Calculated properties

[HSE] BaZnSn (P6₃/mmc), r2SCAN structure: resistivity–mean free path product for transport along a, constant-λ approximation = 113 ×10⁻¹⁶ Ω m², (ρ₀λ)_c, constant mean free path = 274 ×10⁻¹⁶ Ω m², ρ0λ from the directionally averaged conductivity in the constant-mean-free-path approximation = 141 ×10⁻¹⁶ Ω m²
[r2SCAN with spin–orbit coupling] ZrIr (Cmcm) (remark: not checked against measurements): resistivity–mean free path product for transport along a, constant-λ approximation = 9.92 ×10⁻¹⁶ Ω m², b-axis ρ₀λ figure of merit in the constant-mean-free-path approximation = 53.9 ×10⁻¹⁶ Ω m², (ρ₀λ)_c, constant mean free path = 22.1 ×10⁻¹⁶ Ω m², product of bulk resistivity and electron mean free path, averaged over current directions, with constant mean free path = 18.2 ×10⁻¹⁶ Ω m²
[GGA-PBEsol] SrPb₃ (Pm-3m), r2SCAN structure (remark: the lattice has imaginary phonons at 295 K in one or more functionals): ρλ at constant λ = 24.0 ×10⁻¹⁶ Ω m²
[HSE] LaRhIn (P-62m), r2SCAN structure: resistivity–mean free path product for transport along a, constant-λ approximation = 23.6 ×10⁻¹⁶ Ω m², (ρ₀λ)_c, constant mean free path = 12.1 ×10⁻¹⁶ Ω m², ρ0λ from the directionally averaged conductivity in the constant-mean-free-path approximation = 17.9 ×10⁻¹⁶ Ω m²
[LAK] Ti2SnC MAX phase (P63/mmc) (remark: not checked against measurements): resistivity–mean free path product for transport along a, constant-λ approximation = 10.3 ×10⁻¹⁶ Ω m², (ρ₀λ)_c, constant mean free path = 26.9 ×10⁻¹⁶ Ω m², product of bulk resistivity and electron mean free path, averaged over current directions, with constant mean free path = 13.0 ×10⁻¹⁶ Ω m²
[GGA-PBEsol] hexagonal Mg₂Ni, r2SCAN structure: resistivity–mean free path product for transport along a, constant-λ approximation = 16.8 ×10⁻¹⁶ Ω m², (ρ₀λ)_c, constant mean free path = 11.8 ×10⁻¹⁶ Ω m², ρ0λ from the directionally averaged conductivity in the constant-mean-free-path approximation = 14.7 ×10⁻¹⁶ Ω m²
[r²SCAN] tetragonal tungsten monoboride, r2SCAN structure: resistivity–mean free path product for transport along a, constant-λ approximation = 9.25 ×10⁻¹⁶ Ω m², (ρ₀λ)_c, constant mean free path = 14.3 ×10⁻¹⁶ Ω m², ρ0λ from the directionally averaged conductivity in the constant-mean-free-path approximation = 10.5 ×10⁻¹⁶ Ω m²
[r2SCAN with spin–orbit coupling] α-Rh₂As, r2SCAN structure: ρλ at constant λ = 10.4 ×10⁻¹⁶ Ω m²
[LAK] Sr₃Ge₂N₂ (P2₁/m), r2SCAN structure, axes b < a < c: ρ0λ from the directionally averaged conductivity in the constant-mean-free-path approximation = 50.9 ×10⁻¹⁶ Ω m²
[r2SCAN with spin–orbit coupling] Ca₃Ag₂Al₇ (R-3m), r2SCAN structure: resistivity–mean free path product for transport along a, constant-λ approximation = 13.4 ×10⁻¹⁶ Ω m², (ρ₀λ)_c, constant mean free path = 26.1 ×10⁻¹⁶ Ω m², ρ0λ from the directionally averaged conductivity in the constant-mean-free-path approximation = 16.0 ×10⁻¹⁶ Ω m²
[HSE] Ba2NiSi3 (P-62m), r2SCAN structure: resistivity–mean free path product for transport along a, constant-λ approximation = 104 ×10⁻¹⁶ Ω m², (ρ₀λ)_c, constant mean free path = 13.0 ×10⁻¹⁶ Ω m², ρ0λ from the directionally averaged conductivity in the constant-mean-free-path approximation = 31.3 ×10⁻¹⁶ Ω m²
[HSE] Zr₂Ni₂In (P4/mbm), r2SCAN structure: resistivity–mean free path product for transport along a, constant-λ approximation = 31.2 ×10⁻¹⁶ Ω m², (ρ₀λ)_c, constant mean free path = 7.97 ×10⁻¹⁶ Ω m², ρ0λ from the directionally averaged conductivity in the constant-mean-free-path approximation = 15.8 ×10⁻¹⁶ Ω m²
[HSE] HfRuP (P-62m), r2SCAN structure: resistivity–mean free path product for transport along a, constant-λ approximation = 29.3 ×10⁻¹⁶ Ω m², (ρ₀λ)_c, constant mean free path = 11.5 ×10⁻¹⁶ Ω m², ρ0λ from the directionally averaged conductivity in the constant-mean-free-path approximation = 19.3 ×10⁻¹⁶ Ω m²
[RPBE] CaPt₂Ge₂ (P4/nmm) (remark: not checked against measurements; the phonons aren't converged; the lattice has imaginary phonons at 295 K in one or more functionals): resistivity–mean free path product for transport along a, constant-λ approximation = 9.67 ×10⁻¹⁶ Ω m², (ρ₀λ)_c, constant mean free path = 65.6 ×10⁻¹⁶ Ω m², product of bulk resistivity and electron mean free path, averaged over current directions, with constant mean free path = 13.5 ×10⁻¹⁶ Ω m²
[GGA-PBEsol] osmium monosilicide (OsSi) (Pm-3m), r2SCAN structure: ρλ at constant λ = 15.6 ×10⁻¹⁶ Ω m²
[LAK] CaBe2Ge2-type YIr₂Si₂, r2SCAN structure: resistivity–mean free path product for transport along a, constant-λ approximation = 11.9 ×10⁻¹⁶ Ω m², (ρ₀λ)_c, constant mean free path = 45.6 ×10⁻¹⁶ Ω m², ρ0λ from the directionally averaged conductivity in the constant-mean-free-path approximation = 15.8 ×10⁻¹⁶ Ω m²
[GGA-PBEsol] C15 Al₂Sc, r2SCAN structure: ρλ at constant λ = 13.9 ×10⁻¹⁶ Ω m²
[GGA-PBEsol] rocksalt hafnium carbide, r2SCAN structure: ρλ at constant λ = 27.0 ×10⁻¹⁶ Ω m²
[LAK] La₅Cu₄P₄O₄Cl₂ (I4/mmm), r2SCAN structure: resistivity–mean free path product for transport along a, constant-λ approximation = 36.1 ×10⁻¹⁶ Ω m², (ρ₀λ)_c, constant mean free path = 43000 ×10⁻¹⁶ Ω m², ρ0λ from the directionally averaged conductivity in the constant-mean-free-path approximation = 54.1 ×10⁻¹⁶ Ω m²
[GGA-PBEsol] marcasite-type cobalt diantimonide, r2SCAN structure, axes c < a < b: resistivity–mean free path product for transport along a, constant-λ approximation = 44.4 ×10⁻¹⁶ Ω m², b-axis ρ₀λ figure of merit in the constant-mean-free-path approximation = 46.5 ×10⁻¹⁶ Ω m², (ρ₀λ)_c, constant mean free path = 13.5 ×10⁻¹⁶ Ω m², ρ0λ from the directionally averaged conductivity in the constant-mean-free-path approximation = 25.4 ×10⁻¹⁶ Ω m²
[r²SCAN] La₃Al (Pm-3m), r2SCAN structure (remark: the lattice has imaginary phonons at 295 K in one or more functionals): ρλ at constant λ = 11.5 ×10⁻¹⁶ Ω m²
[HSE] Na₃Cu₄S₄ (Pbam), r2SCAN structure, axes c < a < b: resistivity–mean free path product for transport along a, constant-λ approximation = 2970 ×10⁻¹⁶ Ω m², b-axis ρ₀λ figure of merit in the constant-mean-free-path approximation = 4310 ×10⁻¹⁶ Ω m², (ρ₀λ)_c, constant mean free path = 16.4 ×10⁻¹⁶ Ω m², ρ0λ from the directionally averaged conductivity in the constant-mean-free-path approximation = 48.7 ×10⁻¹⁶ Ω m²
[r²SCAN] SnNb₃S₆ (P6₃22), r2SCAN structure: resistivity–mean free path product for transport along a, constant-λ approximation = 25.8 ×10⁻¹⁶ Ω m², (ρ₀λ)_c, constant mean free path = 298 ×10⁻¹⁶ Ω m², ρ0λ from the directionally averaged conductivity in the constant-mean-free-path approximation = 37.0 ×10⁻¹⁶ Ω m²
[GGA-PBEsol] CaBe2Ge2-type SrPt₂As₂, r2SCAN structure: resistivity–mean free path product for transport along a, constant-λ approximation = 12.3 ×10⁻¹⁶ Ω m², (ρ₀λ)_c, constant mean free path = 42.1 ×10⁻¹⁶ Ω m², ρ0λ from the directionally averaged conductivity in the constant-mean-free-path approximation = 16.1 ×10⁻¹⁶ Ω m²
[GGA-PBEsol] MnP-type palladium monosilicide (Pnma) (remark: not checked against measurements): resistivity–mean free path product for transport along a, constant-λ approximation = 11.1 ×10⁻¹⁶ Ω m², b-axis ρ₀λ figure of merit in the constant-mean-free-path approximation = 15.0 ×10⁻¹⁶ Ω m², (ρ₀λ)_c, constant mean free path = 16.3 ×10⁻¹⁶ Ω m², product of bulk resistivity and electron mean free path, averaged over current directions, with constant mean free path = 13.8 ×10⁻¹⁶ Ω m²
[r2SCAN with spin–orbit coupling] LaOs2B2 (Fddd), r2SCAN structure, axes a < b < c: resistivity–mean free path product for transport along a, constant-λ approximation = 47.2 ×10⁻¹⁶ Ω m², b-axis ρ₀λ figure of merit in the constant-mean-free-path approximation = 22.0 ×10⁻¹⁶ Ω m², (ρ₀λ)_c, constant mean free path = 23.0 ×10⁻¹⁶ Ω m², ρ0λ from the directionally averaged conductivity in the constant-mean-free-path approximation = 27.2 ×10⁻¹⁶ Ω m²
[LAK] Y₄RuCd (F-43m), r2SCAN structure: ρλ at constant λ = 67.0 ×10⁻¹⁶ Ω m²
[HSE] IrTe2 (C2), r2SCAN structure, axes b < a < c (remark: without dispersion, so weakly bound layers or chains may lie too far apart): ρ0λ from the directionally averaged conductivity in the constant-mean-free-path approximation = 36.5 ×10⁻¹⁶ Ω m²
[r2SCAN with spin–orbit coupling] HfI3 (P63/mcm), r2SCAN structure (remark: without dispersion, so weakly bound layers or chains may lie too far apart): resistivity–mean free path product for transport along a, constant-λ approximation = 227 ×10⁻¹⁶ Ω m², (ρ₀λ)_c, constant mean free path = 30.2 ×10⁻¹⁶ Ω m², ρ0λ from the directionally averaged conductivity in the constant-mean-free-path approximation = 71.5 ×10⁻¹⁶ Ω m²
[GGA-PBEsol] L12 trinickel silicide (remark: not checked against measurements): ρλ at constant λ = 26.3 ×10⁻¹⁶ Ω m²
[r2SCAN with spin–orbit coupling] fluorite-type PtGa2 (Fm-3m) (remark: not checked against measurements; the phonons aren't converged): ρλ at constant λ = 8.44 ×10⁻¹⁶ Ω m²
[r²SCAN] TaGa3 (I4/mmm), r2SCAN structure: resistivity–mean free path product for transport along a, constant-λ approximation = 47.2 ×10⁻¹⁶ Ω m², (ρ₀λ)_c, constant mean free path = 37.1 ×10⁻¹⁶ Ω m², ρ0λ from the directionally averaged conductivity in the constant-mean-free-path approximation = 43.3 ×10⁻¹⁶ Ω m²